Task: estimate the PBEsol on rescaled r2SCAN geometries result for decohesion at a (111) layer of interstitial boron atoms in elemental rhodium (Rh) (Fm3̄m) (4.0 B per nm² or 1 per 4 primitive cells of the plane, neutral cell, cut between atomic planes 2.19 Å apart) (remark: not checked against measurements; may be of another magnetic state).
Answer: W_sep(with B) − W_sep(pure) per B atom for rigid cleavage 0.07 eV, ideal cleavage strength (rigid separation, estimated at the opening where the r2SCAN stress peaks) 36.8 GPa and relative change in cohesive strength vs. the pure crystal (estimated at the r2SCAN peak-stress separation) -2.8 %